Simulation summary

| Crystal | Space group | Theory | Result |
|---|---|---|---|
| CuSO4 | P21/m | r²SCAN+U+rVV10 | mean Bader basin volume (Cu) 9.9 Å³; mean Bader basin volume (S) 3.6 Å³; mean Bader basin volume (O) 14.7 Å³ |
| La4Cu2Sn5 | C2/m | r²SCAN | mean Bader basin volume (La) 25.3 Å³; mean Bader basin volume (Cu) 16.9 Å³; mean Bader basin volume (Sn) 32.4 Å³ |